Task: estimate the rev-vdW-DF2 result for substitutional H on the S site in freestanding 1T-PtS2 monolayer.
Answer: ground-state charge for electron chemical potential at midgap 0.00 e

Task: estimate the B3LYP-D4/C-PCM result for the third intermediate in the aqueous cleavage of the Si-N bond of Si(NH2)(OH)2-NH2 (a cluster model of silicon nitride) by water (3 further explicit waters, in pure water, associative path; at this point: adduct).
Answer: d(Si–N) for the bond to the leaving group 2.019 Å

Q: What does r2SCAN give for a freestanding 0.64 nm (100) film of titanium nitride TiN in #225 (thickness: 3 atomic layers, adsorbate: F (ordered, top side only), coverage: 5.6 atoms/nm²) (remark: this method missed its lab check on elements' work functions)?
A: The average work function of the top and bottom surfaces is 4.12 eV.

Q: What does RPBE//r2SCAN+rVV10 give for the reaction O-H* + SiH2Cl2 → O-SiH2Cl* + HCl (first ligand exchange) on hydroxylated wurtzite ZnO(0001), with 5.6 bridging OH per nm² (1.08 nm² cell) (remark: not checked against measurements; the polar slab has an unscreened field)?
A: The best-site reaction energy including product desorption, from separated reactants to separated products (best of the sites found) is -0.17 eV.

Task: estimate the r2SCAN on r2SCAN+rVV10 geometries result for a Sn atom (bonded to 4 N, and to O and Ir of the surface) of intact adsorbed Sn(NMe2)4 on Ir(111), with a quarter layer of O in fcc hollows (2×2) (coverage 0.98 per nm²) (remark: partly dissociated, with a bond stretched by over 18%).
Answer: ground-state partial charge on Sn from Bader analysis 1.90 e, net Bader charge of the core-ionized tin atom, core-hole charge included 1.95 e and increase in the adsorbate's Bader electron population with the core hole (an overestimate of the charge transfer) 0.90

Q: What does r2SCAN+rVV10 give for the reaction Ge-H* + HfCl4 → Ge-Cl* + HfHCl3 (ligand's swap with surface hydrogen) on Ge(100)-(2×1)-H with singly H-terminated dimer atoms (1.28 nm² simulation cell)?
A: The transition-state interatomic distance of the Ge–Cl bond made in the reaction is 2.43 Å, the transition-state interatomic distance of the Hf–H bond made in the reaction is 1.88 Å, the d(Ge–H) at the TS (bond cleaved) is 2.09 Å, the d(Hf–Cl) at the TS (bond cleaved) is 2.57 Å and the lower bound on the imaginary frequency of the transition state is 55 cm-1.

Task: estimate the one-shot HSE06 on r2SCAN+rVV10 orbitals and geometries result for a substrate-free HfO2 film 12 cation layers thick, cut parallel to the (011) plane of the antipolar Pbca crystal (Miller indices referred to a 10.0 × 5.2 × 5.0 Å cell, clean surface) (remark: not checked against measurements; the k-mesh can miss a band edge).
Answer: ionisation potential averaged over the two faces 7.46 eV, EA (average of both surfaces) 1.67 eV and calculated band gap (counting any surface states) 5.79 eV

Task: estimate the LDA result for a SrTiO3/BaTiO3 superlattice (perovskite structure, (111) orientation) (1/1 cation-layer stacking, stress-free R3m structure, a_pc ≤ b_pc ≤ c_pc, monodomain, fixed strain, T = 0 K) (remark: the same calculation in r2SCAN+rVV10 missed its lab check; functionals disagree over twofold along one direction; the cell is polar, so this may be a frozen ferroelectric's response; omits the quantum motion that keeps real SrTiO3 non-polar).
Answer: mean static dielectric constant ε_0 252, static dielectric constant along the stacking direction 141, ε_s along a 252, static relative permittivity along the b axis 252 and static dielectric constant along c 252

Task: estimate the ωB97M-V//r2SCAN+rVV10 result for the reaction Cr(acac)* + Hacac(g) → Cr(acac)2* + H* (on O) at a top Cr atom (originally bonded to 5 O) on Cr2O3(01-12) at zero adsorbate coverage (in-plane supercell area: 1.32 nm2) (remark: not checked against measurements; a state may be metastable; crowded by its periodic images).
Answer: reaction energy ΔE for taking up the ligand -1.81 eV

Task: estimate the dielectric-dependent range-separated hybrid r2SCAN result for Ni on Pt's site in free-standing monolayer 1T-PtSe2.
Answer: ground-state charge for electron chemical potential at midgap 0.00 e, most positive thermodynamically stable charge 0.00 e and minimum stable defect charge q_min -1 e

Q: What does LAK + Boltzmann transport with a constant mean free path give for intermetallic Zr5AlPb3 in #193 (structure optimized with r2SCAN) (remark: not checked against measurements)?
A: The transverse orbital magnetoresistance ratio averaged over three axes for field times mean free path of 100 T nm is 4.2 %, the transverse orbital magnetoresistance ratio averaged over three axes for field times mean free path of 1000 T nm is 79 %, the longitudinal Lorentz-force magnetoresistance Δρ/ρ_0 (three-axis mean, B × mean free path = 100 T nm) is 1.7 % and the longitudinal Lorentz-force magnetoresistance Δρ/ρ_0 (three-axis mean, B × mean free path = 1000 T nm) is 25 %.

Task: estimate the r2SCAN+rVV10 result for wurtzite Al0.67Sc0.33N with Ca on 2.08% of the cation sites and Hf on 2.08% of the cation sites (stress-free, one quasi-random Al30Sc16HfCaN48 cell).
Answer: V/N_cation 23.41 Å^3, lattice parameter ratio c/a 1.520 and average internal parameter u 0.3973

Q: What does HSE06-D3(BJ)//r2SCAN+rVV10 give for the reaction Ru(C5H5)* + H2 → RuH* + CpH on amorphous Si3N4 with 4.3 NH2 and 4.3 NH per nm², carrying the product of N-H* + RuCp2 → N-Ru(C5H5)* + CpH (1.16 nm² periodic slab model) (remark: not checked against measurements; its edge-sharing tetrahedra may be unusually reactive; one patch of a glass that a learned potential made; the reference surface relaxed to a lower form; the slab has a lower form; the surface rearranged as it relaxed)?
A: The reaction energy between isolated reactants and isolated products is 2.83 eV.

Q: What does HISS + transition-state theory with r2SCAN prefactors give for the V_O-2H complex in a-InGaZnO with In:Ga:Zn = 5:1:3 (averaged over sites) (remark: a learned potential made the glass; not checked against measurements)?
A: The lg(k/s⁻¹) for the lowest-barrier H jump from metal to metal at 100 °C in charge state 0 is 0.9, the lg(k/s⁻¹) for the lowest-barrier H jump from metal to metal at 250 °C in charge state 0 is 4.5 and the lg(k/s⁻¹) for the lowest-barrier H jump from metal to metal at 400 °C in charge state 0 is 6.5.

Task: estimate the B2GP-PLYP-D3(BJ)//ωB97X-D3(BJ) result for the gas-phase dissociative ionization e⁻ + GaMe(O2CH) → Ga(O2CH) + CH3⁺ + 2 e⁻ (remark: not checked against measurements).
Answer: reaction threshold energy from thermochemistry at 0 K 10.79 eV

Q: What does PBEsol give for the Sn solute atom at the (100) surface of Cu in #225 (substitutional Sn on a top-layer Cu site at the step foot of unreconstructed vicinal (9 -1 1), 11.4 Å wide terraces, one Sn every 7.6 Å along the [011] step direction) (remark: converged only to about 0.04 eV)?
A: The work function change relative to the clean surface is 0.00 eV.

Q: What does HSE06 on r2SCAN+rVV10 geometries give for an SnS-type monolayer of SnTe (at +1% biaxial strain, relaxed from a polar start) (remark: not checked against measurements)?
A: The valence band maximum relative to the vacuum above (at 0.80 of the way from Γ to X) is -4.459 eV and the conduction band minimum relative to the vacuum above (at 0.82 of the way from Γ to X) is -3.268 eV.

Q: What does PBEsol give for (B, F) co-doped rutile TiO2 with 1 B replacing Ti and 1 F replacing O in 8 formula units (most stable configuration found, cell and ions fully relaxed, P1 symmetry, ideal rutile axes (a ≤ b)) (remark: not checked against measurements; the cell is polar, so this may be a frozen ferroelectric's response; undoped rutile TiO2 comes out much too soft; includes local shifts around the defects)?
A: The polarization P from ionic displacements and formal charges is 28.2 μC/cm².

Task: estimate the scalar-relativistic r2SCAN result for an isolated pair of neutral Xe and Re atoms (lowest electronic state found, positive if the Re end is positive).
Answer: electric dipole moment μ(r = 0.4 Å) 0.26 D, electric dipole moment μ(r = 0.45 Å) 3.18 D, electric dipole moment μ(r = 0.5 Å) 3.56 D, electric dipole moment μ(r = 0.6 Å) -1.11 D, electric dipole moment μ(r = 0.7 Å) -4.21 D and electric dipole moment μ(r = 0.8 Å) -5.28 D

Q: What does r2SCAN+rVV10//rev-vdW-DF2 give for the IrF2(a) + H(a) → IrF(a) + HF(a) step at the silicon-terminated (011) plane of IrSi (indexed with b < a < c) (remark: the same calculation in rev-vdW-DF2 missed its lab check; an earlier saddle may be higher)?
A: The activation barrier from reactants adsorbed at infinite separation is 0.32 eV.

Task: estimate the ωB97M-V/C-PCM//B3LYP-D4 result for the aqueous cleavage of the Sn-O bond of Sn(OH)3-OSi(OH)3 (a cluster model of a silicate of Sn) by water (hydrolysis in pure H₂O, 3 explicit waters in addition to the reactants) (remark: this method missed its lab check; rough, as its top isn't a saddle; the metal has fewer neighbors than in many solids, so may react far more easily than its film; the metal may hold too few waters; ωB97M-V's barriers on metals are below measured ones; forms with a further bridge, which can be much lower, were left out).
Answer: activation free energy at 25 °C (largest rise from the reactants or any earlier minimum) 51.8 kJ mol⁻¹ and decadic logarithm of the Eyring–Polanyi rate per bond in s⁻¹ at 25 °C in neat water 3.7

Q: What does r2SCAN give for a Ga dangling bond (backed by two As and one O) with added OH near the interface of Al2O3 on cation-terminated In0.5Ga0.5As(001) (In0.5Ga0.5As side, 0.4 Å from interface 1, i.e. the upper (001) face of In0.5Ga0.5As with cation termination meeting Al2O3) (remark: one site in one model; shallow levels aren't counted; a lower structure may be missing)?
A: The sole stable charge state within the In0.5Ga0.5As band gap is 0.00 e.

Task: estimate the HSE06 result for a zinc interstitial defect in tetragonal PbTiO3 (remark: a lower state may be missing; the host's gap is unsure; this method missed its lab check).
Answer: double donor level (2+/+) above E_v 2.69 eV and double donor level (2+/+) below E_c 0.46 eV

Q: What does ωB97M-V/C-PCM//B3LYP-D4 give for aqueous-phase splitting of the Ga(OH)2(H2O)-OIn(OH)2(H2O) cluster at its Ga-O linkage by HF (model for IGZO, ITO and other In, Ga, Zn or Sn oxides) (3 additional explicit water molecules, 1 M etchant, pathway in which the metal first binds the incoming group) (remark: this method missed its lab check; includes the metal's uptake of water; the metal may hold too few waters; forms with a further bridge, which can be much lower, were left out)?
A: The complexation free energy at 25 °C (reactant complex minus separated reactants) is -82.9 kJ mol⁻¹, the free energy of the Ga–F bond-forming transition state TS1 relative to the isolated reactants at 25 °C is -52.7 kJ mol⁻¹, the intermediate free energy referenced to the free reactants (bond not yet broken, entering group other than water bonded to the metal, 25 °C) is -83.3 kJ mol⁻¹, the relative free energy of TS2 at 25 °C (Ga-O cleavage, separated reactants taken as zero) is -57.8 kJ mol⁻¹ and the Gibbs free energy change from the separated reactants to the product complex at 25 °C is -68.8 kJ mol⁻¹.